Simulation summary

3C-SiC, Mg_Si defect, 3C polytype, charge -1, spin 1/2, about C3v symmetry, nucleus: Mg with 4 C at 2.06 to 2.20 Å, part of the defect, 2.2 Å from the atom with the most spin by HSE06 (remark: the isotropic part lacks core polarization) → ²⁵Mg HFC principal component Aii (smallest in magnitude) 0.05 MHz, ²⁵Mg HFC principal component Aii (middle in magnitude) 9.96 MHz, principal value of A(²⁵Mg) with the greatest magnitude 9.96 MHz
HfZrO4 (space group Pc), (Mg_Hf–Si_Hf) defect complex, polar orthorhombic phase, Hf and Zr in alternate (001) planes, charge -1, spin 1/2, about C1 symmetry, nucleus: Mg with 6 O at 2.02 to 2.42 Å, part of the defect, 5.24 Å from the atom with the most spin by HSE06 (remark: this charge is never the stable one; the isotropic part lacks core polarization) → ²⁵Mg HFC principal component Aii (smallest in magnitude) -0.01 MHz, ²⁵Mg HFC principal component Aii (middle in magnitude) 0.10 MHz, principal value of A(²⁵Mg) with the greatest magnitude 0.11 MHz
MgO, (N_O–V_O) defect complex, charge 0, spin 1/2, about C2v symmetry, nucleus: Mg with 5 O at 2.02 to 2.10 Å, 3.12 Å from the atom with the most spin, mean of 2 alike by HSE06 (remark: the isotropic part lacks core polarization) → ²⁵Mg HFC principal component Aii (smallest in magnitude) -10.8 MHz, ²⁵Mg HFC principal component Aii (middle in magnitude) -10.8 MHz, principal value of A(²⁵Mg) with the greatest magnitude -15.1 MHz